First-principles data

CaH2 (Fm-3m), started as Pa-3; DFT-PBEsol; energy relative to the rutile phase -111.9 meV per atom